Slack's formula on r²SCAN's elastic constants gives Li6C3Cl2 (P2_1/c, #14) a lattice thermal conductivity estimated with the Slack equation at 300 K of 2.2 W m-1 K-1.